Calculated properties

Within HSE, the (100) surface of Pd2PtSn2 (space group Cmc21) (6.5 Å film) is found to have a calculated band gap of 0.00 eV.

Within HSE, a (11-20) slab of yttrium bismuth sulfide Y₃Bi₂S (space group P-3m1) (8.4 Å thin film) is found to have a calculated band gap of 0.00 eV.

A (100) slab of B19 PdTi (space group Pmma) (11.3 Å thin film) was studied in HSE12s, where its calculated band gap equals 0.00 eV.

A (100) slab of intermetallic Ir₄Ni₅ (space group I4/mmm) (7.8 Å thin film) was studied in HSE, where its calculated band gap equals 0.00 eV.